Simulation summary

MACE-MPA-0 (machine-learned potential) gives Ag2La4O (space group I4/mmm, No. 139) an elastic modulus C44 of 14.29 GPa, a Poisson's ratio ν_H in the Hill approximation of 0.351, a longitudinal sound speed in the polycrystalline material of 3.375 km s⁻¹, a transverse sound velocity v_t of the polycrystalline aggregate of 1.615 km s⁻¹ and a Θ_D (elastic) of 178.9 K.
PET-OMat-S (machine-learned potential) predicts that Sc3RuCu2 (space group P4/mmm) has a mean atomic volume of 17.0 A^3/atom.